{"formula": "V at the Σ11 (113)[1-10] symmetric tilt grain boundary in fcc Rh", "case": "substituting on the most open Rh site, one solute atom per 0.84 nm²", "xc": "r²SCAN", "remark": "this method missed its lab check", "solute binding energy relative to a substitutional site in bulk Rh, negative if bound [eV]": 0.21}